Simulation summary

crystal; case; functional; remark; 0 K thermochemical limit for the reaction [eV]
gas-phase dissociative ionization e⁻ + Ti(NMe2)(OH)3 → Ti(OH)3 + NMe2⁺ + 2 e⁻; -; ωB97M-V//ωB97X-D3(BJ); "not checked against measurements; a ground state's spin is unsure; the ion is taken intact, though it has a lower isomer"; 11.67
gas-phase dissociative ionization e⁻ + Hf(NMe2)2(NEtMe) → Hf(NMe2)(NEtMe)⁺ (rearranged) + NMe2 + 2 e⁻; -; B2GP-PLYP-D3(BJ)//ωB97X-D3(BJ); not checked against measurements; 9.32
gas-phase dissociative ionization e⁻ + MoCpMe → MoMe⁺ + Cp + 2 e⁻; -; B2GP-PLYP-D3(BJ)//ωB97X-D3(BJ); not checked against measurements; 10.79
CF2ClCFCl + F⁻ channel of DEA to gaseous CF2ClCF2Cl; parent molecule: 1,2-dichlorotetrafluoroethane; ωB97M-V//ωB97X-D3(BJ); not checked against measurements; 1.62